First-principles data

hydrogen interstitial in melt-quenched amorphous InGaZnO<sub>4</sub> (270 K/ps) (mean over sites) was studied in r²SCAN (remark: a learned potential made the glass; not checked against measurements; leaves out levels buried in the valence band, so may be too shallow; some of its traps are shallow in r2SCAN, and may ionise in a larger cell), where its filled Kohn-Sham defect level relative to the conduction band minimum (charge -1, as a hydroxyl beside two trapped electrons) equals -0.39 eV.